Calculated properties

Formula, Case, Method, Remark, Result
amorphous In-Ga oxide (In:Ga = 1:5), "O atom (bonded to 1 In and 2 Ga; 3.25 Å from the defect) at interstitial H (charge +1; as a hydroxyl; nearest metals Ga at 2.4 Å, In at 2.6 Å, Ga at 2.7 Å, Ga at 2.9 Å and Ga at 3.0 Å)", r2SCAN, such values missed their lab check; a learned potential made the glass, ¹⁷O quadrupole coupling constant (C_Q) 5.08 MHz; electric field gradient asymmetry parameter 0.73
amorphous InZnO_x (In/Zn = 5/1), "O atom (bonded to 3 In and 1 Zn at 2.04 to 2.20 Å), quenched, defect-free, sample ID 5", r2SCAN, such values missed their lab check; a learned potential made the glass, ¹⁷O quadrupole coupling constant (C_Q) 1.74 MHz; electric field gradient asymmetry parameter 0.10
amorphous indium gallium zinc oxide with an atomic ratio of In:Ga:Zn = 1:4:1, "O atom (bonded to 1 In, 1 Ga and 2 Zn at 1.97 to 2.30 Å), quenched, defect-free, sample ID 6", HSE06 on r2SCAN geometries, such values missed their lab check; a learned potential made the glass, ¹⁷O quadrupole coupling constant (C_Q) -2.05 MHz
amorphous Ga-Zn oxide (Ga:Zn = 1:1), "O atom (bonded to 3 Ga; 2.86 Å from the defect) at an O vacancy holding one H (charge +1; as H on metal; the missing O was bonded to 1 Ga and 3 Zn; nearest metals Ga at 1.9 Å, Zn at 2.1 Å, Zn at 2.7 Å, Ga at 2.8 Å and Zn at 3.1 Å)", LAK on r2SCAN geometries, such values missed their lab check; a learned potential made the glass, ¹⁷O quadrupole coupling constant (C_Q) 5.74 MHz